Computed values

* surface reaction H2O_ads → OH_ads + H_ads on Mo(321) with 3.6 × 10¹⁴ cm⁻² of preadsorbed N(CH3)2, 1.11 nm² cell: RPBE//rev-vdW-DF2 (remark: not checked against measurements) ΔE of reaction with adsorbates at infinite separation -1.63 eV
* ordered Hf0.5Zr0.5O2 (P-1, #2), Ag substituting for Hf, an ordered alloy: r²SCAN with HSE06 band edges (remark: a further charge may be stable) upper limit of the stable charge-state range 1 e, lowest stable net charge -3 e
* EtOH adsorbed on hydroxylated monoclinic ZrO2(001), with 7.5 bridging OH per nm², coverage 0.93 per nm², intact: r²SCAN+rVV10 deformation energy of the substrate 0.31 eV, deformation energy of the adsorbate 0.04 eV, interaction energy of the deformed adsorbate and surface -1.50 eV, nonlocal correlation contribution to the adsorption energy (dispersion) -0.28 eV
* m-hafnium oxide, Ta substituting for Hf neighboring Al substituting for Hf, charge -1, spin 1/2, about C1 symmetry, nucleus: Ta with 7 O at 2.02 to 2.23 Å, part of the defect and with the most spin: DD-PBE0 on HSE06 geometries (remark: transition-metal guests' couplings missed their lab check; much of the isotropic part may be the PAW potential's error; the PAW potential made test molecules' isotropic parts too large; the orbital term is left out, and may be large; the isotropic part lacks core polarization) isotropic hyperfine coupling constant of ¹⁸¹Ta -515 MHz
* C on O's site with added H near the interface of amorphous HfO2 on amorphous InGaZnO4, 6.7 Å into the amorphous InGaZnO4 from interface 1: r2SCAN meta-GGA (remark: one site in one model; includes a wider rearrangement of the stack; the passivant doesn't stay bonded at the defect; an unsure charge correction; its depth differs with its charge; not checked against measurements) H binding energy at fixed charge state q = +4 (free-atom reference, positive = bound) 0.93 eV
* 4H-silicon carbide (P63mc, #186), P substituting for Si neighboring Be substituting for Si, 4H polytype, charge 0, C1 symmetry, local vibrational mode: the 2nd highest of 3, mainly a stretch of C-Be, in a phonon gap: r2SCAN meta-GGA (remark: its lab check passed, but had no case like this) change in harmonic vibrational frequency when carbon-13 replaces one carbon-12 atom 1.84 Å from the defect's beryllium -10.8 cm-1
* β-gallium oxide, Si substituting for Ga neighboring In substituting for Ga, charge +1, on the Ga site with 6 O at 1.94 to 2.07 Å and the Ga site with 4 O at 1.84 to 1.87 Å, atom: In with 6 O at 2.08 to 2.19 Å, part of the defect: HSE06 ΔSCF on r²SCAN geometries (remark: such values missed their lab check, which had only other elements) In 3d XPS chemical shift vs. In on the Ga site (q = 0) 0.50 eV
* AlH(CH3)2/CoAl(110) adsorption system (Al/Co-terminated, 3.3 CH2CHCH2/nm² preadsorbed), 0.91 nm² cell: optB88-vdW//rev-vdW-DF2 (remark: the same calculation in rev-vdW-DF2 missed its lab check on clean surfaces; an adsorbed state may be short-lived; it may split as it lands) change in E_ads with respect to the pristine surface (positive = less strongly bound) 0.15 eV
* amorphous indium gallium zinc oxide with an atomic ratio of In:Ga:Zn = 2:1:2, O atom (neighbours Ga at 1.91 Å (which has 3 O), Ga at 1.98 Å (5 O), Zn at 2.03 Å (4 O), In at 2.29 Å (6 O); 2.97 Å from the defect) at an O vacancy (charge 0; the missing O was bonded to 1 In, 1 Ga and 1 Zn; nearest metals Ga at 1.6 Å, In at 1.6 Å, Zn at 2.0 Å, In at 3.3 Å and Zn at 3.4 Å): LAK ΔSCF on r²SCAN geometries (remark: not checked against measurements; a learned potential made the glass) O 1s core-level binding energy shift relative to the O average in the defect-free film 0.40 eV
* low-cristobalite SiO2(101) (single-silanol coverage: 4.9 nm⁻²), band of the O-H stretch of weakly hydrogen-bonded OH bonded to Si (the 2nd highest in wavenumber of 3 such; one mode per cell) at the reacting site after the step Hf-O-H* + TiCl4 → Hf-O-TiCl3* + HCl (earlier: HfCl4 binds at O-H and loses Cl as HCl, then H2O replaces the grafted group's Cl with OH, releasing HCl (three times)), 1.6 nm² cell: rev-vdW-DF2 (remark: the product may have lower forms) ⟨d⟩ of the stretching bonds 0.978 Å
* initially clean Al(111) surface with Cl at a coverage of 7.3 × 10¹⁴ cm⁻², recoil ejection of AlCl2 from the surface, kick along the outward normal to the group AlCl2 as a whole, which has 2 Al-Cl bonds to the surface and whose Al lies 2.07 Å below the highest atom, 0.83 nm² cell at 0 K, one trajectory after a recoil of 6.847 eV, the departing fragment being the kicked atoms with any ligands that hung on them, less any that have broken away: r²SCAN molecular dynamics (remark: the fragment may still share charge with the slab where its flight was stopped) maximum backward pull on the departing fragment 3.46 eV/Å, rise of the leaving fragment at the point of greatest force pulling it back 1.84 Å
* Hf at the coincidence-lattice interface between Cu(111) and Si-terminated 3C-SiC(111), one solute atom per 0.72 nm², matched at 13:9 surface cells, rotated by 13.9°, SiC strained by -1.4% and -1.4%: RPBE (remark: the same calculation in r2SCAN missed its lab check; an idealized interface, with no sites tried inside the SiC; the conductor would break within itself first; includes a transfer of charge that parted faces wouldn't have) effect of solute on work of separation, per solute atom, Rice-Wang (positive = cohesion-enhancing, negative = embrittling), SiC-side fracture surface carrying the solute 0.87 eV
* the reaction CH2C(CH)CH2* → CH2C(C)CH2* + H* on Al-terminated NiAl(100): rev-vdW-DF2 (remark: not checked against measurements) ΔE of reaction with adsorbates at infinite separation 0.43 eV
* zincite (zinc oxide), Li interstitial neighboring Cu substituting for Zn, charge +1, spin 1/2, about C1 symmetry, nucleus: O with 1 Cu at 1.96 Å and 3 Zn at 2.00 to 2.02 Å, 1.96 Å from the atom with the most spin: r²SCAN on HSE06 geometries (remark: in a test radical the isotropic part was over 25% off the all-electron value) ¹⁷O Fermi contact term -38.2 MHz, anisotropic ¹⁷O hyperfine coupling constant b (A∥ = a + 2b) -17.4 MHz
* Cl-containing O vacancy near the interface of Al2O3 on an As-terminated In0.5Ga0.5As(001) surface, 1.0 Å into the amorphous Al2O3 from interface 1, the upper As-terminated (001) face of In0.5Ga0.5As against Al2O3: TASK (remark: one site in one model; the defect moves or rebonds away from this site; includes a wider rearrangement of the stack; the same calculation in HSE06 missed its lab check) trap energy E_T − E_V for the +1/-1 transition, with respect to the In0.5Ga0.5As valence band 0.68 eV
* hydrogen-terminated silicon (100)-(2×1) with one hydrogen atom at each end of every dimer, band of the bend of SiH bonded to three Si (4 modes per cell) at the reacting site after the step Si-H* + Hf(NEt2)4 → Si-Hf(NEt2)3* + HNEt2, 1.2 nm² cell: rev-vdW-DF2 (remark: not checked against measurements; the product may have lower forms) integrated IR absorption intensity per cell, polarised along the surface normal 0.6 km/mol